Computed values

Task: estimate the HISS result for F_O in a-InGaZnO4 (at an O site originally bonded to Ga at 1.85 Å, Zn at 2.05 Å, In at 2.16 Å, In at 2.55 Å) (remark: a learned potential made the glass; not checked against measurements; one site in one model).
Answer: Fermi level, counted upwards from the conduction band minimum, at which the ion takes two electrons and parts into a neutral O vacancy and a distant ion (charge +1) 0.36 eV